Computed values

PBEsol+SOC run on fcc palladium finished: DOS near E_F (about ±0.2 eV) = 2.057 states/eV per atom, mean Fermi speed = 2.923 10⁵ m/s